Simulation summary

## diamond-cubic germanium, substitutional Sb dopant neighboring a substitutional P dopant, total magnetic moment 1 μB for q = +1 and 0 μB for q = 0
HISS results
remark: one charge is never the lowest (negative U); it has rearranged away from the named sites; the pair isn't bound at some charges
ΔQ (+1/0): 5.68 amu^½ Å
largest atomic displacement between the +1 and 0 charge states: 0.84 Å

## N-vacancy defect near the interface between SiO$_{2}$ and GaN(1-100), distance from interface 1 into GaN = 3.3 Å, 4 bonds to Ga
TASK results
remark: one site in one model; the same calculation in HSE06 missed its lab check
thermodynamic charge-state transition energy (+3/+1) from the valence band top of GaN: 0.09 eV
thermodynamic charge-state transition energy (+1/0) from the valence band top of GaN: 2.65 eV
thermodynamic charge-state transition energy (0/-1) from the valence band top of GaN: 2.77 eV

## transfer of one hydrogen atom from CH$_{3}$CH$_{2}$I* to the surface, leaving CH$_{2}$CH$_{2}$I*, on Mo(110) initially covered with 2.3 Cp rings/nm², surface cell area 1.75 nm²
harmonic transition-state theory on r²SCAN+rVV10//rev-vdW-DF2 results
remark: the same calculation in rev-vdW-DF2 missed its lab check on clean surfaces' barriers; any barrier to entering the layer is left out; the saddle is mainly another motion than the bond's breaking; further bonds break past the saddle
log10 of the unblocked reaction probability per gas-surface encounter at 300 °C (no blocking by the layer): 0.0

## non-crystalline Al$_{2}$O$_{3}$ layer over a non-crystalline InGaZnO$_{4}$ underlayer, O vacancy with 2 N in place of 2 O beside it (charge +6; 0.1 Å into the amorphous Al2O3 from the interface; nearest its centre are N at 0.4 Å, N at 0.9 Å and Al at 2.3 Å) in a stack
PBEsol on HSE06 geometries results
remark: atoms' shifts narrowly missed their lab check; one small model of the interface; includes a wider rearrangement of the stack; an unsure alignment; atoms move off their sites
defect-induced initial-state O 1s core-level shift for one atom 3.9 Å from the defect center: 1.14 eV